Calculated properties

r2SCAN+rVV10 gives HfCl4 adsorbed on a full inhibitor layer of HCOOH (bound by HCOOH + OH* → CHO2* + H2O; 4.1 per nm²) on amorphous SiO2 with 4.1 OH/nm² (1.45 nm² cell) (remark: not checked against measurements; one patch of a glass that a learned potential made; the slab has a lower form) an adsorption energy for molecular (undissociated) adsorption, negative if favorable of -1.29 eV.